First-principles data

Compound  Symmetry  System  Method  Remark  Formation energy [eV]
KYGeS4  P21  neutral K vacancy, 28-atom cell, from the pure elements  LDA  doubtful: it includes the strain energy of another functional's geometry  4.2
H4MnPO5F  P-1, no. 2  neutral missing O atom (site 5 of 5), 24-atom supercell, referenced to the pure elements  r2SCAN+rVV10  -  4.6